Calculated properties

[RPBE on r2SCAN geometries] amorphous HfO2 with 6.7 OH per nm², then modified (OH replaced by F: 6.7 per nm²), recoil ejection of HfF from the surface, kick along the outward normal to the group HfF as a whole, which has 2 Hf-O and 3 Hf-F bonds to the surface and whose Hf lies 1.90 Å below the highest atom, 1.19 nm² cell at 0 K (remark: not checked against measurements; a learned potential made the glass): ΔE for removal of neutral HfF to infinity (all atoms frozen) = 17.78 eV